[transition-state theory on rev-vdW-DF2//r²SCAN+rVV10] a-Si3N4 with 4.3 NH2/nm² and 4.3 NH/nm², HfCl4 adsorbed on a full inhibitor layer of butanoic acid (bound by nPrCOOH + NH2* → C4H7O2* + NH3; 4.3 per nm²), less one molecule per cell,, 1.16 nm² cell (remark: not checked against measurements; one patch of a glass that a learned potential made; the slab has a lower form; with estimated vibrations): Arrhenius activation energy of molecular desorption (250 °C) = 1.25 eV, log10 of the rate constant of molecular desorption in s⁻¹ (150 °C) = 2.9, log10 of the rate constant of molecular desorption in s⁻¹ (250 °C) = 5.8, log10 of the rate constant of molecular desorption in s⁻¹ (350 °C) = 7.7
[transition-state theory on r²SCAN+rVV10] bare TiN(100) slab, HCOOH adsorbed, 1.16 nm² cell (remark: not checked against measurements): Arrhenius activation energy of molecular desorption (250 °C) = 1.15 eV, log10 of the prefactor of molecular desorption in s⁻¹ (250 °C) = 17.1, log10 of the rate constant of molecular desorption in s⁻¹ (150 °C) = 3.4, log10 of the rate constant of molecular desorption in s⁻¹ (250 °C) = 6.1, log10 of the rate constant of molecular desorption in s⁻¹ (350 °C) = 7.8, log10 of the rate constant of molecular desorption in s⁻¹ (450 °C) = 9.1